Computed values

With MACE-MPA-0 (machine-learned potential), we obtain for the (110) SnSi2 surface (I4/mmm, No. 139) (11.8 Å thin film) a surface energy of 0.48 J/m2.
Calculations on a slab cut parallel to the (11-20) plane of BiKS2 (t ≈ 10 Å, outermost K atoms replaced with Rb) with PBEsol yield an electron affinity of 2.97 eV.
Calculations on the (100) ordered Ge0.5Si0.5O2 surface (Pmn2_1, No. 31) (8.3 Å thin film) with PBE+D3 (remark: doubtful: it includes the strain energy of another functional's geometry) yield a surface energy of 2.23 J/m2.
Calculations on Sn4PdFe (I422, No. 97) with SevenNet-0 (machine-learned potential) yield an energy of formation of -0.17 eV/atom.
Calculations on Ga3InAs3Sb (Cm, No. 8) with PET-OMAD-S (machine-learned potential) yield a volume of 25.5 Å³/atom.
With PBE, we obtain for ordered Zr0.25Ti0.75O2 (C2/m, No. 12) an energy of formation of -3.11 eV/atom.
With PBEsol, we obtain for the (110) SrLi4N2 surface (I4_1/amd, No. 141) (4.0 Å thin film) a surface energy of 1.44 J/m2.
Calculations on the (001) surface of MnWO4 (P2/c) (10.0 Å film) with PW91 yield an electron affinity of 4.44 eV.
With LDA, we obtain for a neutral vacant O site (Va(O)) (next to 1 Ti) in Ti2ZrPb3O9 (Cmm2, No. 35) (vs. pure elements, 30 atoms/cell) (remark: doubtful: it includes the strain energy of another functional's geometry) a defect formation energy of 5.55 eV.
With PW91, we obtain for SnHfO4 (Cmmm, No. 65) (remark: doubtful: it includes the strain energy of another functional's geometry) an energy of formation of -2.52 eV/atom.
Calculations on ZnMg2O3 (P2/m, No. 10) with LDA yield a lattice constant a of 5.122 Å, a lattice constant b of 2.962 Å and a lattice constant c of 7.243 Å.
With PBE, we obtain for Al at the Ge position (Al(Ge)) in GeSi5 (P-3m1, No. 164) (1 out of 8) a substitution energy of 0.73 eV.